First-principles data

compound; space group; system; functional; remark; net moment [μB per atom]
Rb2CuCl4; Cmce; -1% isotropic strain within the (001) plane; PBEsol; -; 0.1
GaVTe4; P-6m2; -; vdW-DF-cx; doubtful: the cell's symmetry or starting geometry may have kept it from a lower structure; 0.1
VFe6Co5; Cmmm; under +4.5% shear between [100] and [010]; WC; doubtful; 1.9
BaCo2As2; I4/mmm; -; PBEsol; -; 0.2
Li3Ti2VO6; C2/m; -; PBE+U; -; 0.0
RbVBr3; P6_3/mmc; -; r2SCAN; -; 0.6
CoNiI4; C2/m; +3% biaxial (100) strain at constant perpendicular cell length; rev-vdW-DF2; -; 0.5
RuCo; Pm; -; LDA; -; 0.3